Simulation summary

At the r2SCAN+U level, double perovskite Ba2NiMoO6 in Fm-3m shows a theoretical least direct gap slope with log volume of -2.31 eV, a log moment slope with log volume of -0.02 and a hydrostatic bulk modulus of 144 GPa.